Computed values

When the neutral Cu vacancy (V_{Cu}) in Ti2Ni3Cu [P-3m1] (supercell size: 36 atoms) is calculated with DFT-LDA, the density of states within about 0.4 eV of the Fermi level is 0.897 states/eV per atom.